formula	system	theory	remark	result
amorphous ternary oxide containing indium and gallium in a mole ratio of 1 to 1	O atom (bonded to 1 In and 2 Ga; to 2 In and 2 Ga without the defect; 3.15 Å from the defect) at interstitial H (charge +1; as a hydroxyl; nearest metals Ga at 2.3 Å, Ga at 2.5 Å, In at 2.7 Å, In at 2.8 Å and Ga at 3.3 Å)	DFT-r2SCAN	such values missed their lab check; a learned potential made the glass; includes a lasting rearrangement of the glass	¹⁷O NMR quadrupolar coupling parameter C_Q -5.11 MHz; quadrupolar asymmetry 0.61
H diffusion along the Σ11 (332)[1-10] symmetric tilt grain boundary in bcc Mo	-	DFT-PBEsol	the same calculation in r2SCAN missed its lab check	segregation energy, E<sub>seg</sub>, with respect to the most stable bulk site in Mo (negative for attraction) -0.85 eV
gaseous Mg(vinyl)Cl	name: chloro(vinyl)magnesium	G0W0@ωB97X-D3(BJ)//ωB97X-D3(BJ)	not checked against measurements	binding energy of occupied level 8, counted from the highest, with levels of like energy grouped 23.9 eV
amorphous In-Ga-Zn oxide (In:Ga:Zn = 10:1:1)	O atom (bonded to 3 In at 2.01 to 2.19 Å), defect-free, quenched sample 6	HSE06 on r²SCAN geometries	such values missed their lab check; a learned potential made the glass	¹⁷O NMR quadrupolar coupling parameter C_Q -3.84 MHz
clean Ge(100)-p(2×2) surface with asymmetric dimers	P atom (bonded to 3 H, and to Ge of the surface) of intact adsorbed PH3, coverage 0.78 per nm²	PBEsol ΔSCF on r²SCAN+rVV10 geometries	not checked against measurements	P 2p3/2 CLS relative to P coordinated to 3 H in an isolated PH<sub>3</sub> molecule -0.72 eV
hydroxylated m-HfO<sub>2</sub>(-111) surface (OH coverage: 2.3 nm⁻² terminal, 2.3 nm⁻² bridging)	band of the antisymmetric Ti-Cl stretch of Cl bonded to Hf and Ti (mixed with the antisymmetric Hf-O stretch of OH bonded to two Hf; one mode per cell) at the reacting site after the step O-H* + TiCl4 → O-TiCl3* + HCl, 1.3 nm² cell	DFT-PBEsol	the product may have lower forms	average length of the bonds undergoing the stretching vibration 2.322 Å
a-InGaZnO (In:Ga:Zn = 3:2:1)	O atom (of a hydroxyl; neighbours Ga at 1.95 Å (which has 4 O), In at 2.20 Å (5 O), In at 2.35 Å (6 O); H at 0.990 Å; 0.99 Å from the defect) at interstitial H (charge +1; as a hydroxyl; nearest metals Ga at 2.4 Å, In at 2.5 Å, In at 2.8 Å, In at 2.9 Å and In at 3.0 Å), 1 eV broadening, energy scale calibrated to ZnO's measured peak	r²SCAN with a full core hole	not checked against measurements; a learned potential made the glass	O K-edge peak absorption cross section (single peak) 1.40 Mb
Si–N bond cleavage by H<sub>3</sub>PO<sub>4</sub> together with H<sub>3</sub>O⁺ in the silicon nitride cluster model SiH(OH)<sub>2</sub>-NHSiH<sub>3</sub> in aqueous solution	3 further explicit waters, etchant at 1 mol/L, its parts already together, associative path	B3LYP-D4/C-PCM	this method missed its lab check; ωB97M-V's Si-N barriers are far below those from measured etch rates	Gibbs energy change at 25 °C on going from the structure at the foot of the ωB97M-V barrier to the one at its top 14.1 kJ/mol